r2SCAN predicts that WCoNi4 (C2/m) has a plasma energy ħω_p of 3.00 eV, a square root of the mean-square Fermi velocity of 2.52 ×10⁵ m/s, a ρλ of 15.9 ×10⁻¹⁶ Ω m², a smallest intraband plasma frequency of 2.75 eV, a largest principal plasma frequency of 3.22 eV and a product of resistivity and electron mean free path along the most favourable axis of 13.3 ×10⁻¹⁶ Ω m².